Simulation summary

- CsI2 (C2/m), +2% biaxial strain in the (100) plane: r2SCAN+D3(BJ) mean electronic relative permittivity 3.903, long-wavelength refractive index (mean over directions) 1.976
- NbNiGe (No. 139): SOGGA energy of formation -0.6 eV/atom
- palladinite (PdO), uniaxial strain ∥ [001]: +3%, transverse dimensions constant: DFT-r2SCAN energy relative to the unstrained cell 11.77 meV/atom, uniaxial stress, positive in tension 10.12 GPa
- Ca2LaNbO6 (I4/m): BEEF-vdW energy of formation -3.0 eV/atom
- In3AlN4 (No. 8): DFT-HSE06 computed smallest direct gap 1.107 eV
- InAl3N3P (No. 6): DFT (LDA) energy of formation -0.9 eV/atom
- MgHgO2 (R-3m): mBJ hole mass (harmonic mean over directions) 1.661 m_e
- Ca3InAsO3 (P63/mmc): BLYP volume 24 Å³/atom
- CdZn4Se3Te2 (No. 44): DFT (LDA) energy of formation -0.5 eV/atom
- K2GaH5 (No. 123): BLYP hole mass (harmonic mean over directions) 0.766 m_e
- Al2InGa2As5 (Cm), +2.4% biaxial strain in the (010) plane, other dimensions held: DFT-HSE06 computed band gap 1.1 eV
- Mg4ZnS3Se2 (Cm): MACE-MPA-0 (machine-learned potential) transverse speed of sound in a polycrystal 2.642 km/s, elastic Debye temperature 305.4 K
- Zr3Cu2AuGa3Sn3 (P-1): optB88-vdW density of states within about 0.4 eV of the Fermi level 0.378 states/eV per atom
- RbKPdBr4 (Pmmm), at 3 GPa: DFT-HSE06 computed smallest direct gap 2.470 eV
- HfTaSe2Te2 (No. 164): SCAN+rVV10 computed band gap 0.0 eV
- KLi2F3 (I4/mmm): DFT (LDA) computed band gap 6.9 eV